At the Stillinger-Weber (force field) level, Cd4HgSe2Te3 (R3m) (+3.6% strain along the [11-20] axis, no transverse cell relaxation) shows a strain energy of 9.493 meV/atom and a uniaxial stress (tension positive) of 2.624 GPa. According to MACE-MPA-0 (machine-learned potential), the gallium aluminum antimonide GaAlSb2 (Cm) has an E_form of -0.17 eV/atom. According to PBEsol+DMFT, RuN2 (Pnnm) has a largest lasting magnetic moment of any d shell in the paramagnetic regime of 0.149 μB, a max. instantaneous d moment of 1.467 μB and a quasiparticle mass enhancement of 1.198. At the r2SCAN+D3(BJ)+SOC level, NbW3S7Te (P3m1) shows a theoretical bandgap of 0.00 eV.